Simulation summary

At the HSE level, the (100) face of tetragonal GaRhO4 (No. 109) (9.5 Å film) shows a calculated bandgap of 0.00 eV.
At the DFT-LDA level, the Cd_Cu defect in hexagonal BiCuSr (No. 194) (1 in 8) (remark: doubtful: it includes the strain energy of another functional's geometry) shows a substitution energy of 0.38 eV.
According to MACE-MPA-0 (machine-learned potential), the neutral Vac_Nb defect in tetragonal MnCrNb2 (No. 123) (32-atom cell, from the pure elements) has an energy of formation of 3.48 eV.
According to DFT-LDA, the (100) face of monoclinic CdK2Cl4 (No. 12) (17.2 Å film) has an E_vac − E_CBM of 2.91 eV.
At the r²SCAN+SOC level, tetragonal BiHfMg (No. 129) shows a formation energy per atom of -0.28 eV/atom.
According to GGA-PBEsol, HfTiMnRh (P4mm) has an electronic density of states near the Fermi level (within about 0.2 eV) of 0.265 states/eV per atom, a mean carrier speed at the Fermi energy of 3.790 10⁵ m/s, a G_H of 80.08 GPa, a Young's modulus E in the Hill approximation of 211.8 GPa, an elastic constant C11 of 349.1 GPa and an elastic constant C12 of 108.4 GPa.
According to GGA-PBEsol, the (010) face of orthorhombic Pb3S2Se (No. 71) (12.0 Å film) has a VBM depth below vacuum of 4.44 eV.
At the LAK level, the Fe_Ge defect (site 1 of 2) in tetragonal YGe2NbO8 (No. 119) (1 in 6) shows a largest local spin magnetic moment μ_spin of 3.385 μB.
According to DFT-LDA, a neutral Sn vacancy in Pt9AlSn2 (P4/mmm) (24-atom cell) has an electronic density of states near the Fermi level (within about 0.4 eV) of 0.634 states/eV per atom.
According to HSE, In2AlSb3 (Pmmn) has a calculated bandgap of 0.00 eV.
At the HSE level, the neutral P_Ga defect in rhombohedral Al4Ga3P7 (No. 146) (28-atom cell) shows a calculated largest E_g near the Fermi energy of 1.192 eV and a calculated energy gap between occupied and unoccupied states of 0.716 eV.
At the GGA-PBEsol level, the (100) surface of Rb2NiS2 (Immm) (10.3 Å film) shows a workfunction of 2.16 eV.
According to GGA-PBEsol, the (11-20) surface of LaPdCuGa (R3m) (8.7 Å film) has a γ_surf of 1.22 J/m2.
At the r²SCAN+rVV10 level, the Ni_Zn defect in rhombohedral ZnCa (No. 166) (1 in 14) (remark: doubtful: it includes the strain energy of another functional's geometry) shows a substitution energy of 0.32 eV.
At the DD-RSH-CAM level, tetragonal AlCu2BS4 (No. 82) shows a calculated largest E_g near the Fermi energy of 3.562 eV and a calculated energy gap between occupied and unoccupied states of 3.562 eV.
According to r²SCAN+rVV10, the neutral Vac_Au defect in tetragonal Au2Cr (No. 139) (24-atom cell) has an electronic density of states near the Fermi level (within about 0.4 eV) of 0.533 states/eV per atom, a total spin magnetic moment of the cell of 0.086 μB and a largest local spin magnetic moment μ_spin of 3.861 μB.